{"compound": "amorphous Al2O3 with 7.2 OH per nm²", "system": "reaction O-H* + Si(nPr)Cl3 → O-Si(nPr)Cl2* + HCl (Si(nPr)Cl3 = trichloro(propyl)silane), 1.11 nm² cell, gas at 10 Pa", "method": "transition-state theory on HSE06-D3(BJ)//r²SCAN+rVV10", "remark": "r2SCAN+rVV10 missed its lab check on sticking probabilities; includes a surface proton's move; one patch of a glass that a learned potential made; other bonds change too; the slab has a lower form", "log10 of the net rate per site in s⁻¹ at 150 °C, ignoring competing reactions": 4.3, "log10 of the net rate per site in s⁻¹ at 250 °C, ignoring competing reactions": 4.2, "log10 of the net rate per site in s⁻¹ at 350 °C, ignoring competing reactions": 4.1, "log10 of the net rate per site in s⁻¹ at 450 °C, ignoring competing reactions": 3.6}
{"compound": "amorphous indium gallium zinc oxide with an atomic ratio of In:Ga:Zn = 1:3:2", "system": "Ga atom (bonded to 5 O; to 4 O without the defect; 3.58 Å from the defect) at an O vacancy (charge +2; the missing O was bonded to 2 In, 1 Ga and 1 Zn; nearest metals Ga at 2.1 Å, In at 2.3 Å, Zn at 2.5 Å, In at 2.7 Å and Ga at 3.6 Å)", "method": "LAK on r²SCAN geometries", "remark": "such values missed their lab check; a learned potential made the glass; includes a lasting rearrangement of the glass", "gallium-71 quadrupolar coupling C_Q [MHz]": -18.8}
{"compound": "one added water molecule (whole or as two hydroxyls) in amorphous In-Ga oxide (In:Ga = 1:5)", "system": "at a site beside a void where it rests at charge 0 as two hydroxyls, with O bonded to Ga at 1.92 Å, Ga at 2.02 Å, and O bonded to In at 2.18 Å, In at 2.21 Å, Fermi level at the conduction band minimum, against water vapour", "method": "HSE", "remark": "a learned potential made the glass; not checked against measurements, and a related check on crystals missed; without dispersion; one site in one model", "formation energy in charge state 0 [eV]": -1.15}
{"compound": "the reaction CH3NC(CH3)NCH* + O* → CH3NC(CH3)NC* + OH* on Ru(10-15)", "method": "r²SCAN+rVV10//rev-vdW-DF2", "remark": "the same calculation in rev-vdW-DF2 missed its lab check", "activation energy relative to the separately adsorbed reactants [eV]": 1.40}
{"compound": "monoclinic ZrO2", "space_group": "P21/c", "system": "Tc on Zr's site, in its lowest form at each charge", "method": "HSE", "remark": "the supercell may bias an open shell's anisotropy; not checked against measurements", "ΔEf (q = -1, EF = E_VBM) at a hydrostatic volume change ΔV/V0 = -1.5% [meV]": 13, "ΔEf (q = -1, EF = E_VBM) at a hydrostatic volume change ΔV/V0 = +1.5% [meV]": 10, "strain-induced shift in formation energy under -2% in-plane biaxial strain on (001), q = -1, EF = E_VBM [meV]": 14, "strain-induced shift in formation energy under +2% in-plane biaxial strain on (001), q = -1, EF = E_VBM [meV]": 19, "change in defect formation energy at -1% strain under uniaxial stress along [100], charge state -1, Fermi level at the VBM [meV]": 47, "change in defect formation energy at +1% strain under uniaxial stress along [100], charge state -1, Fermi level at the VBM [meV]": -44}
{"compound": "the aqueous equilibrium [Cu(OH)3(H2O)]⁻ ⇌ [Cu(OH)4]²⁻ + H⁺", "method": "r²SCAN-D4/SMD//B3LYP-D4 with no outer waters and a literature proton hydration energy", "remark": "the same calculation in ωB97M-V/SMD missed its lab check; the method's mean absolute error on like measurements is 4.0 log units", "pK_a at 25 °C": 16.5}
{"compound": "gas-phase dissociation PCl2(OEt) → PCl(OEt) + Cl", "method": "CCSD(T)//ωB97X-D3(BJ)", "remark": "not checked against measurements", "bond dissociation energy at 0 K [eV]": 3.55}
{"compound": "amorphous indium gallium zinc oxide with an atomic ratio of In:Ga:Zn = 3:1:1", "system": "O atom (bonded to 1 In, 1 Ga and 2 Zn; 2.60 Å from the defect) at an O vacancy holding two H (charge +2; as one H on metal and a hydroxyl; the missing O was bonded to 2 In and 2 Zn; nearest metals In at 2.0 Å, Zn at 2.2 Å, In at 2.4 Å, Zn at 2.7 Å and Zn at 3.1 Å)", "method": "r²SCAN", "remark": "not checked against measurements; a learned potential made the glass; without the cell's charged background, about 0.2 eV higher per unit of positive charge; with the core hole its sign may differ", "initial-state O 1s core-level shift (CLS) from the mean O binding energy in the defect-free film [eV]": 0.98, "initial-state ΔBE(O 1s) vs. the same atom without the defect [eV]": 0.64}